DFT results

[HSE06 on r2SCAN geometries] amorphous InZnO_x (In/Zn = 1/3), O atom (bonded to 1 In and 3 Zn; 2.87 Å from the defect) at an O vacancy holding one H (charge +1; as H on metal; the missing O was bonded to 4 Zn; nearest metals Zn at 1.9 Å, Zn at 2.0 Å, Zn at 2.1 Å, Zn at 2.7 Å and Zn at 3.4 Å) (remark: such values missed their lab check; a learned potential made the glass; the sign means little, as η is near 1): quadrupole coupling C_Q of ¹⁷O = 2.45 MHz
[hybrid DFT (HSE06)] monoclinic InGaZnO₄ (P2/m, no. 10), tungsten–lithium complex (W_{In}–Li_{Zn}), Ga and Zn ordered in rows, charge 0, spin 1, on the In site with 6 O at a mean 2.19 Å, about C1 symmetry, nucleus: Li with 4 O at 1.96 to 2.05 Å, part of the defect, 3.51 Å from the atom with the most spin (remark: sensitive to the k-mesh): isotropic ⁷Li hyperfine coupling a = 0.32 MHz, axial ⁷Li hyperfine coupling b (A∥ = a + 2b) = 0.68 MHz, quadrupole coupling eQVzz/h of ⁷Li = -0.07 MHz, net spin on the atom (in its Voronoi cell) = 0.001 electrons
[PBEsol ΔSCF on r2SCAN+rVV10 geometries] dehydrated amorphous SiO₂ with strained, exposed Si sites and 1.4 free OH/nm², Zr atom (bonded to 4 N, and to O of the surface) of intact adsorbed Zr(NMe2)4, coverage = 0.69/nm2 (remark: not checked against measurements; one small patch, and a learned potential made the glass; the surface is metastable, as it has a lower form; less sure for a transition metal in a compound): core-level Zr 3d5/2 binding-energy shift (relative to Zr bonded to 4 N in gaseous Zr(NMe2)4) = 1.90 eV
[r2SCAN ΔSCF on r2SCAN+rVV10 geometries] silicon (100) surface in the 2×1 reconstruction with one fluorine atom bonded to each dimer atom, N atom (in C2H6N; bonded to 2 C, and to Si of the surface) of reacted Ta(NMe2)5 (split into C8H24FN4Ta (with F from the slab, with no bond to the surface) and C2H6N (on Si)), coverage = 0.85/nm2 (remark: its lab check passed, but had no case like this; other products may be lower): core-level N 1s binding energy (from the vacuum level of the adsorbate-free surface, calibrated to one measured line) = 404.03 eV
[LAK on r2SCAN geometries] amorphous multicomponent oxide with In, Ga and Zn cations in a mole ratio of 1:4:1, O atom (neighbours Ga at 1.85 Å (which has 4 O), Ga at 1.92 Å (5 O), Ga at 2.09 Å (5 O); 3.06 Å from the defect) at an O vacancy holding one H (charge +1; as H on metal; the missing O was bonded to 1 In, 1 Ga and 1 Zn; nearest metals Ga at 1.9 Å, In at 2.2 Å, Zn at 2.2 Å, Ga at 3.4 Å and Ga at 3.6 Å) (remark: such values missed their lab check; a learned potential made the glass): quadrupole coupling C_Q of ¹⁷O = 4.62 MHz, field-gradient asymmetry η = 0.26
[DFT (r2SCAN)] amorphous Ga-Zn oxide (Ga:Zn = 1:5), Zn atom (bonded to 4 O at 1.95 to 1.99 Å), defect-free, quenched sample 3 (remark: such values missed their lab check; a learned potential made the glass): quadrupole coupling C_Q of ⁶⁷Zn = 7.2 MHz, field-gradient asymmetry η = 0.74
[hybrid DFT (HSE06)] β-Si₃N₄, hafnium–hafnium complex (Hf_{Si}–Hf_{Si}), lowest-energy configuration for each charge state (remark: not checked against measurements): transition level above valence band (0/-1) = 4.14 eV, pressure coefficient of the transition level's height above the valence band (0/-1) = 11 meV/GPa, pressure coefficient of the transition level's depth below the conduction band (0/-1) = 3 meV/GPa
[r2SCAN on HSE06 geometries] alpha-Al₂O₃, vacancy–hafnium complex (V_{Al}–Hf_{Al}), charge -3, spin 1/2, about C1 symmetry, nucleus: Al with 6 O at 1.81 to 2.03 Å, 3.57 Å from the atom with the most spin: net spin on the atom (in its Voronoi cell) = 0.005 electrons
[PBEsol on r2SCAN geometries] Sb at an Ru site in a-Ru₅₀Zr₅₀, site average (remark: the same calculation in r2SCAN missed its lab check; a learned potential made the glass; some hops differ from the host atom's; sites were chosen for an easy hop of the host's atom): activation energy of the vacancy hop relative to Ru's own (barrier difference less binding) = -0.23 eV
[transition-state theory on r2SCAN+rVV10] amorphous SiOCN with 11% H (modelled as Si40O40N18C10H14), reaction Si-N + HBr → Si-Br + H-N of one molecule with one Si-N bond, at one 1.75 Å bond picked for a low transition state and for a low product, with the attacked Si bonded to 2 O and 2 N, and the leaving N to 3 Si at angles of 125° and 126° to the bond (remark: not checked against measurements; the glass is a bond-switching model; the highest of 2 saddles; rough, as the saddle's unstable mode wasn't resolved; no tunnelling or back reaction): log10 of the prefactor in s⁻¹ (including the zero-point term, 900 °C) = 11.3
[LAK on r2SCAN geometries] amorphous In-Ga oxide (In:Ga = 1:1), O atom (bonded to 3 In; 3.85 Å from the defect) at interstitial H (charge -1; as H on metal; nearest metals Ga at 1.7 Å, In at 1.8 Å, Ga at 2.7 Å, In at 3.1 Å and Ga at 3.3 Å) (remark: such values missed their lab check; a learned potential made the glass; usually not the lowest form at this charge; includes a lasting rearrangement of the glass): quadrupole coupling C_Q of ¹⁷O = 4.90 MHz
[LAK on r2SCAN geometries] amorphous multicomponent oxide with In, Ga and Zn cations in a mole ratio of 1:3:6, O atom (bonded to 1 In and 2 Ga; 3.85 Å from the defect) at an O vacancy (charge +2; the missing O was bonded to 1 Ga and 3 Zn; nearest metals Zn at 2.2 Å, Ga at 2.3 Å, Zn at 2.5 Å, Zn at 2.6 Å and Ga at 3.1 Å) (remark: such values missed their lab check; a learned potential made the glass; includes a lasting rearrangement of the glass): quadrupole coupling C_Q of ¹⁷O = 4.46 MHz
[PBEsol on r2SCAN geometries] iridium interstitial in amorphous SiBCN with 8% hydrogen, defect charge 0, ensemble average over cells (remark: not checked against measurements; the glass is a bond-switching model; the guest binds to a flaw of the glass in some cells; charge or spin leaves the guest in some cells; an electronic state is unsure; may be too low, as a lower state was found; a lower path may be missing): barrier to migrate 10 Å from its lowest site = 5.51 eV
[HSE06 ΔSCF] model of the nitrided Si(001)–SiO₂ interface, added P atom (bonded to 3 O at 1.63 to 1.64 Å; 5.9 Å into the amorphous SiO2 from the interface) at a Si dangling bond (backed by three O) with P in place of the Si (charge 0; 5.9 Å into the amorphous SiO2 from the interface) in a stack (remark: atoms' shifts narrowly missed their lab check; one small model of the interface): core-level P 2p3/2 binding energy (from the valence band maximum of Si, calibrated to one measured line) = 132.98 eV
[ωB97X-D3(BJ)] the gas-phase abstraction AlH(CH3)2 + Br → AlH(CH2)(CH3) + HBr: C-H distance (reacting bond in the first reactant) = 1.11 Å, C-H Mayer bond order (reacting bond in the first reactant) = 0.93, Hirshfeld charge on the Al in the first reactant = 0.55 e, Hirshfeld charge on the C at the reaction site in the first reactant = -0.32 e
[rev-vdW-DF2] Zr in place of one Pt atom in the top plane of the Pt(111) surface: height of Zr above the clean surface's top atoms = 0.06 Å, displacement of Zr from the lattice site = 0.06 Å, distance from Zr to the nearest Pt = 2.79 Å, Bader charge of Zr = 1.78 e, largest displacement of a host atom = 0.07 Å